PBE+D3 run on GeSiO4 (C2221), Bi substituting for Ge (BiGe), site fraction 1/4 finished: calculated largest eigenvalue gap in the neighborhood of the Fermi level = 3.206 eV, calculated gap between the highest occupied and lowest unoccupied levels = 0.451 eV
PBEsol run on VMg2Br6 (P-31m), Mn substituting for Mg (Mn_Mg), site fraction 1/6 finished: unit-cell parameter a = 6.542 Å, c-axis lattice parameter = 5.930 Å, average of the 6 shortest interatomic distances from the doping site = 2.635 Å, volume change per atom = -0.156 %
PBEsol run on indium mononitride (InN), (10-10) surface, slab thickness = 12.3 Å finished: ionization potential (IP) = 5.16 eV
PBE run on BN, O substituting for N in a sheet, 1 in 16 finished: net μ_spin per cell = 1 μB, maximum local spin moment = 0.077 μB
HSE06@PBE run on Sb4SSe3I4 (Pm), neutral Se monovacancy (VSe) (site 2 of 3), cell size N_atoms = 24 finished: calculated largest eigenvalue gap in the neighborhood of the Fermi level = 1.812 eV, calculated gap between the highest occupied and lowest unoccupied levels = 1.812 eV
PBEsol run on Pd3SeS5, freestanding sheet finished: nearest-neighbor distance averaged over all atoms = 2.379 Å, vertical distance between the top and bottom atoms = 2.582 Å, unit-cell parameter a = 6.112 Å, average bond length from Pd to its 6 closest atoms = 2.387 Å
PBEsol run on PtSeTe (P3m1), Sb substituting for Te (SbTe), site fraction 1/9 finished: unit-cell parameter a = 3.913 Å, c-axis lattice parameter = 4.931 Å, average of the 3 shortest interatomic distances from the doping site = 2.655 Å, volume change per atom = -0.181 %
r2SCAN+D4 run on wurtzite MgO (P63mc), (11-20) surface, 6.6 Å film finished: γ_surf = 1.62 J m-2 [experiment: MgO (Fm-3m): mean surface energy = 1 J/m² (298 K, in vacuum)]
PBEsol run on Al3Y2As2, thin film exposing the (001) face, with a thickness of about 14 Å, orientation given in the ordered crystal's own axes finished: unit-cell parameter a = 3.809 Å, unit-cell parameter b = 10.35 Å, nearest-neighbor distance averaged over all atoms = 2.727 Å, vertical distance between the top and bottom atoms = 12.16 Å
r2SCAN run on sodium metaantimonite (NaSbO2) (C2/c) finished: closest atom–atom distance = 1.979 Å
LDA run on lithium fluoride (LiF), (001) surface, slab thickness = 17.6 Å finished: calculated smallest direct gap = 7.264 eV [experiment: bulk LiF (NaCl structure, Fm-3m): band gap = 13.6 eV]
LDA run on VZrHfSe6 (P3m1), freestanding sheet, 1L (remark: doubtful) finished: E_vac − E_F = 5.82 eV
PBE run on AgCoAs4 (P21/c) finished: volume per atom = 18.1 Å³/atom
LDA run on Al2InAs3 (100) (I-4m2), slab thickness = 8.2 Å finished: ionization potential (IP) = 5.34 eV
PBE+D3(BJ) run on SnTaZrS6 (Cm), freestanding sheet, 2-layer slab finished: cleavage energy = 0.43 J m-2
EAM (force field) run on AgCuAl2 (P4mm), (110) surface, 5.9 Å film finished: γ_surf = 1.13 J m-2